First-principles data

According to DFT-r2SCAN, NiCoLi in P-3m1 (remark: the magnetic order is undecided) has a largest atomic moment of 1.92 μB, a magnetisation of 0.00 T, a size of the spin polarisation at Fermi level of 0.00 % and a lead of parallel spins over the best other order of 0.0 meV per magnetic atom.